Simulation summary

crystal, system, functional, remark, result
gaseous GaMe3(py), name: trimethyl(pyridine)gallium, ωB97M-V without VV10//ωB97X-D3(BJ), -, dipole moment 6.01 D
gaseous VO((CH3)3CNH)Cl2, -, ωB97X-D3(BJ), -, dipole moment 4.92 D
gaseous W((CH3)3CNH)((CH3)3CN)(N(CH3)2)2(OH), -, ωB97X-D3(BJ), -, dipole moment 2.30 D
gaseous Sn(NH2)4, -, ωB97X-D3(BJ), -, dipole moment 0.04 D
gaseous Mo(SiF2I)I3, -, ωB97X-D3(BJ), -, dipole moment 3.05 D
gaseous VO(CH3N(CH3)NH)Cl2, -, ωB97X-D3(BJ), -, dipole moment 6.93 D
gaseous Hf(NHSiH2NHSiH2CH3)(MeCp)2(CH3), -, ωB97X-D3(BJ), -, dipole moment 1.58 D
gaseous Ta(CH3O)(CO)4, -, ωB97X-D3(BJ), -, dipole moment 3.85 D
gaseous La(NH2)(NMe2)2, name: amidobis(dimethylamido)lanthanum, ωB97M-V without VV10//ωB97X-D3(BJ), -, dipole moment 0.08 D
gaseous Ag4(C10H17N2)4 (C10H17N2 has SMILES CC1(C)CC2CC(C)(C)[N-]C2=N1), "from the crystal with space group Fddd, 2 formula units per primitive cell, an ordered model of a disordered crystal", rev-vdW-DF2, -, dipole moment 0.02 D; lowest harmonic vibrational wavenumber 24 1/cm; average silver–nitrogen bond length 2.065 Å; mean Ag-Ag bond length 3.013 Å
gaseous NbPhCl4, name: tetrachloro(phenyl)niobium, ωB97M-V without VV10//ωB97X-D3(BJ), -, dipole moment 2.38 D
gaseous W(CH3CH2O)Cl5, -, ωB97X-D3(BJ), -, dipole moment 4.67 D
gaseous Sc(OAc)3, name: tris(acetato)scandium, ωB97M-V without VV10//ωB97X-D3(BJ), -, dipole moment 0.16 D
gaseous Mn(C7H11)(CO)3 (C7H11 has SMILES C=C(C)[CH-]C(=C)C), "from the crystal structure (P21/m, Z = 2, primitive cell)", rev-vdW-DF2, -, dipole moment 4.57 D; lowest harmonic vibrational wavenumber 51 1/cm; average manganese–carbon bond length 2.027 Å
gaseous Dy(C5Me5)2(allyl), "from the crystal structure (I-4, Z = 4, primitive cell)", rev-vdW-DF2, -, dipole moment 1.52 D; average dysprosium–carbon bond length 2.642 Å
gaseous Mo(iPr-amd)(C5Me5)(C3H9NSi) (C3H9NSi has SMILES C[Si](C)(C)[N-2]), "from the crystal with space group P21/c, 8 formula units per primitive cell", rev-vdW-DF2, -, dipole moment 2.23 D; average molybdenum–nitrogen bond length 2.020 Å; average molybdenum–carbon bond length 2.366 Å
gaseous Re(CH3)Cl4, -, ωB97X-D3(BJ), -, dipole moment 1.85 D
gaseous Ir(CH2CHCHCH2)(CH3), -, ωB97X-D3(BJ), -, dipole moment 1.72 D
gaseous Ti(SiH3)(CH3)2Cp, -, ωB97X-D3(BJ), -, dipole moment 2.84 D
"gaseous TiC11F3H17, the monomer of Ti2(C11H17)2F6 (C11H17 has SMILES CCc1c(C)c(C)[c-](C)c1C)", "from the crystal structure (P21/c, Z = 8, primitive cell)", rev-vdW-DF2, -, dipole moment 4.66 D
gaseous Mo(NHSi(NH2)3)(OH)F4, -, ωB97X-D3(BJ), "a species has a lower, rearranged form", dipole moment 7.51 D
gaseous Cu(nacnac)(C2H4), "name: (N,N'-dimethyl-2,4-pentanediiminato)(ethylene)copper", ωB97M-V without VV10//ωB97X-D3(BJ), -, dipole moment 0.62 D
gaseous Mo(CH3S)F5, -, ωB97X-D3(BJ), -, dipole moment 4.05 D
gaseous Ti(NH2)4, -, ωB97X-D3(BJ), -, dipole moment 0.00 D
gaseous Mo(CH3)Br3, -, ωB97X-D3(BJ), -, dipole moment 1.65 D
gaseous Co(EtCp)2, -, ωB97X-D3(BJ), -, dipole moment 0.55 D
"gaseous AlC12H26NO3, the monomer of Al2(C11H23NO3)2(Me)2 (C11H23NO3 has SMILES COCCN(CC(C)(C)[O-])CC(C)(C)[O-])", "from the crystal structure (P-1, Z = 1, primitive cell)", rev-vdW-DF2, -, dipole moment 6.29 D; lowest harmonic vibrational wavenumber 27 1/cm
gaseous Al(C8H11N2)2(Me) (C8H11N2 has SMILES CC(C)N=Cc1ccc[n-]1), "from the crystal structure (P21/c, Z = 8, primitive cell)", rev-vdW-DF2, -, dipole moment 0.25 D; average aluminum–nitrogen bond length 2.014 Å; average aluminum–carbon bond length 1.988 Å
gaseous ScH2Cl, -, ωB97X-D3(BJ), -, dipole moment 0.85 D
gaseous Nb(C2H5)CpI(CO)3, -, ωB97X-D3(BJ), -, dipole moment 5.41 D
gaseous GeH3SiH2Cl, -, ωB97X-D3(BJ), -, dipole moment 1.36 D
gaseous TaH2(C2H5)Cp2, -, ωB97X-D3(BJ), -, dipole moment 2.75 D